At the HSE level, Cr substituting for Mo in MoNa2O4 [No. 70] (1-in-4 replacement) shows a computed widest gap near the Fermi level of 4.743 eV and a computed gap between filled and empty levels of 4.743 eV. In experiments on undoped MoNa2O4 (Fd-3m), the optical gap is 4.57 eV (absorption edge from [F(R)hv]^2 plot, UV-Vis diffuse reflectance).